Ta$_2$O$_5$ in the amorphous state, reaction Ta-O + HBr → Ta-Br + H-O of one molecule with one Ta-O bond, a single typical 1.93 Å bond between the attacked Ta (bound to 5 O) and the leaving O (bound to 2 Ta, bond angle 135°); r2SCAN+rVV10 (remark: a learned potential made the glass; other bonds change too; includes a lasting rearrangement of the glass); zero-point energy correction to the pre-reaction complex energy (relative to the free gas and the empty glass) 0.07 eV